Crystal; Space group; Theory; Result
InBeLa₃S₇; P6₃; DFT (r2SCAN); effective mass of electrons 4.10 mₑ
AlAuNiZr; P-6m2; DFT (r2SCAN); "C_abs/V of a small sphere in water (400–700 nm) 10 μm²/μm³; C_abs/V of a small sphere in water (700–1350 nm) 6.0 μm²/μm³"
Cr₄Ti₂C₃As₃; C2/c; DFT (r2SCAN); "EFG Vzz (Ti) -1.21 ×10²¹ V/m²; asymmetry parameter of the electric field gradient at Ti 0.65; size of the Ti NMR quadrupolar coupling CQ 7.22 MHz; highest zero-field quadrupole resonance frequency of the Ti nuclei 1.48 MHz"
C₁₃H₁₃FO₄; P2₁; r²SCAN+rVV10; cell volume per atom 8.6 Å³/atom
Mg₂SBr₂; R-3m; r²SCAN+rVV10; "size of the S NMR quadrupolar coupling CQ 2.28 MHz; highest zero-field quadrupole resonance frequency of the S nuclei 1.14 MHz; EFG Vzz (Br) -0.63 ×10²¹ V/m²; asymmetry parameter of the electric field gradient at Br 0.00; size of the Br NMR quadrupolar coupling CQ 4.72 MHz; highest zero-field quadrupole resonance frequency of the Br nuclei 2.36 MHz"
C7H12O4; P-1; r²SCAN+rVV10; energy separation ΔE to the next valence band 0.00 eV
GaAu₂Sb; R3m; DFT (r2SCAN); "R at λ = 450 nm 73 %; R at λ = 550 nm 76 %; R at λ = 633 nm 77 %; R at λ = 650 nm 78 %"
La4Co2Ag5; P2/m; DFT (r2SCAN); "smallest cobalt–cobalt separation d_min 2.26 Å; Co–Ag nearest-neighbor distance 2.77 Å; smallest silver–silver separation d_min 2.89 Å; La–Co nearest-neighbor distance 2.97 Å"